First-principles data

InGaZnO4 in the amorphous phase, O atom (bonded to 2 Ga and 2 Zn; 3.49 Å from the defect) at an O vacancy (charge +2; the missing O was bonded to 1 Ga and 2 Zn; nearest metals Zn at 2.6 Å, Zn at 2.8 Å, Zn at 2.9 Å, Ga at 2.9 Å and Ga at 3.5 Å) by LAK on r2SCAN geometries (remark: such values missed their lab check; a learned potential made the glass) => quadrupole coupling C_Q of ¹⁷O 3.00 MHz